Computed values

Crystal  System  Theory  Remark  Result
amorphous In-Ga-Zn-O (In:Ga:Zn = 4:1:1)  O atom (bonded to 3 In; 2.84 Å from the defect) at an O vacancy (charge 0; the missing O was bonded to 4 In; nearest metals In at 1.6 Å, In at 1.9 Å, In at 2.0 Å, In at 2.7 Å and In at 3.6 Å)  r2SCAN  such values missed their lab check; a learned potential made the glass  nuclear quadrupole coupling constant C_Q of ¹⁷O 4.27 MHz; η$_Q$ 0.22
β-Si3N4(0001) with 6.0 NH2 and 6.0 NH per nm², then modified (NH2 replaced by Br: 0.7 per nm²)  recoil ejection of Br from the surface, kick along the outward normal to the Br atom, which has 1 Br-Si bond to the surface and lies 0.28 Å below the highest atom, 1.50 nm² cell at 0 K  r2SCAN+rVV10 on r2SCAN geometries  not checked against measurements  unrelaxed removal energy of neutral Br (all atoms fixed) 4.52 eV